Calculated properties

| Compound | Space group | System | Method | Remark | Result | measured |
|---|---|---|---|---|---|---|
| InSnI3 | R-3 | neutral In vacancy, 30-atom cell, from the pure elements | PET-OMAD-S (machine-learned potential) | - | defect formation enthalpy ΔH_f 0.19 eV | - |
| Ag2HgSe2 | C2/m | neutral V_Se, 35-atom cell, μ_i = μ_i(pure element) | PBEsol | - | defect formation enthalpy ΔH_f 1.31 eV | - |
| (10-10)-oriented GaMgPd surface | P-62m | 21.3 Å thin film | HSE06 | - | electron work function 4.25 eV | - |
| BiO6ScSr2 | P2_1/c | Ba_Sr, site fraction 1/8 | PBEsol | - | substitution energy 0.22 eV | - |
| C4MoTiZr2 | R3m | neutral V_Zr (site 2 of 2), supercell size: 32 atoms | PBEsol | - | D(E) averaged from about 0.4 eV below to about 0.4 eV above E_F 0.356 states/eV per atom | - |
| (010)-oriented Al2O3 surface | P2_1/c | 18.0 Å thin film | HSE06 | - | calculated minimum vertical band gap 4.908 eV | bulk Al2O3 (α, R-3c): band gap = 8.8 eV (direct) |
| CdSbSe2I | C2/m | - | HSE06 | - | calculated minimum vertical band gap 1.793 eV | - |
| Ni5PdSe5Te3 | Cm | - | mBEEF | - | D(E) averaged from about 0.4 eV below to about 0.4 eV above E_F 0.564 states/eV per atom | - |
| GePt2 | P31m | - | BLYP | doubtful | D(E) averaged from about 0.4 eV below to about 0.4 eV above E_F 0.220 states/eV per atom | - |
| RuZn4 | I4/m | (110) surface, 17.7 Å film | r2SCAN | - | electron work function 3.57 eV | - |
| RaB2SnO6 | R-3 | N substituting for O, 1 in 18 | PBEsol | - | net μ_spin per cell 1 μ_B; maximum site-projected spin moment 0.462 μ_B | - |
| Hf3MnN | Cmcm | - | r2SCAN | - | bulk modulus B 185 GPa | - |
| NbTi2Si2C5 | P3m1 | Ga substituting for Si (site 1 of 2), 1 in 8 | PBEsol | - | substitution energy 0.99 eV | - |
| Nb2WTiO8 | Cmmm | (100) surface, 6.8 Å film | r2SCAN | - | D(E) averaged from about 0.2 eV below to about 0.2 eV above E_F 0.438 states/eV per atom | - |
| (010)-oriented GaSi3Ti2 surface | Amm2 | 5.3 Å thin film | r2SCAN | - | calculated band gap 0.00 eV | - |
| (010)-oriented CdMg2Te3 surface | Cc | 13.7 Å thin film | LDA | - | VBM depth below vacuum 5.87 eV | - |
| Cd5S8Te2Zn5 | P1 | - | HSE06 | - | calculated largest spacing between adjacent energy levels near the Fermi level 1.499 eV; calculated energy separation between the highest filled and lowest empty states 1.499 eV | - |
| (10-10)-oriented Au3Ni2PdSn6 surface | P-3m1 | 10.7 Å thin film | PBEsol | - | surface energy σ 0.96 J/m^2 | - |
| AgCuP6Si4 | Cm | - | vdW-DF-C09 | - | ΔE_f -0.12 eV per atom | - |
| Sc5Ir3 | P-1 | - | r2SCAN | - | unit cell dimension a 5.858 Å; unit-cell parameter b 7.435 Å; unit cell dimension c 7.856 Å | - |
| GeO4Si | Cmmm | P_O (next to 2 Ge and 1 Si), site fraction 1/32 | HSE06 | - | substitution energy 8.90 eV | - |
| (111)-oriented Ni2Si surface | Fm-3m | 12.1 Å thin film | r2SCAN | - | D(E) averaged from about 0.2 eV below to about 0.2 eV above E_F 0.452 states/eV per atom | - |
| (110)-oriented Fe4Rh5Zn surface | P4/mmm | 8.4 Å thin film | r2SCAN | - | electron work function 4.78 eV | - |
| AuMg2Zn3 | R-3m | - | r2SCAN | - | unit cell dimension a 5.126 Å; unit cell dimension c 13.08 Å | - |
| (11-20)-oriented AsCTi2 surface | R-3m | 9.5 Å thin film | r2SCAN | - | D(E) averaged from about 0.2 eV below to about 0.2 eV above E_F 0.471 states/eV per atom | - |
| Co5NiSe8 | I-4m2 | - | r2SCAN | - | unit cell dimension a 6.936 Å; unit cell dimension c 9.809 Å | - |
| KCuSe | P63/mmc | As substituting for Se, 1 in 8 | B3PW91 | doubtful: a missing or small moment may come from starting with too little spin, or none | net μ_spin per cell 0.000 μ_B; maximum site-projected spin moment 0.000 μ_B | - |
| (010)-oriented GaGeMg2 surface | P2_1/m | 7.9 Å thin film | HSE06 | - | electron work function 4.14 eV | - |
| CaScSe2 | P4/nmm | (100) surface, 9.9 Å film | r2SCAN+rVV10 | - | surface energy σ 1.01 J/m^2 | - |
| (10-10)-oriented Al2Fe3Ge surface | P6_3/mmc | 4.2 Å thin film | HSE06 | - | calculated band gap 0.00 eV | - |
| Cl4F2MoNa2 | C2/m | - | r2SCAN | - | cell volume per atom 20.4 Å³/atom | - |
| Ba2CaO6Ta | C2/m | neutral V_Ba, 30-atom cell, μ_i = μ_i(pure element) | PBEsol | - | defect formation enthalpy ΔH_f 9.04 eV | - |